Computed values

At the GGA-PBE level, BeMnF4 [I-4] shows a largest local moment of 4.03 μB, a magnetisation μ_0M of 0.00 T and an energy by which FM order is favored over the best competing order of -0.4 meV per magnetic atom.
At the r2SCAN+rVV10 level, Ba2EuBiO6 [R-3] shows a ρ of 7.55 g/cm3, a formation energy with respect to competing phases of -96 meV/atom and an energy of cohesion of 5.21 eV atom⁻¹.
According to HSE, RaBaTh2O6 [Pmn21] has a magnetic moment per atom of 0.00 Bohr magnetons per atom.
At the HSE level, PdI2Br [Cc] shows a calculated minimum vertical gap between the valence and conduction bands of 0.85 eV.